DFT results

Task: estimate the r2SCAN result for Nb on Zr's site in ZrO2 [Pca21].
Answer: net atomic charge of Nb from Bader analysis, defect charge state +1 2.89 e, net atomic charge of Nb from Bader analysis, defect charge state 0 2.54 e and net atomic charge of Nb from Bader analysis, defect charge state -1 2.15 e

Task: estimate the r2SCAN result for Nb on Ce's site in ceria (CeO2) [Fm-3m].
Answer: net atomic charge of Nb from Bader analysis, defect charge state +1 2.83 e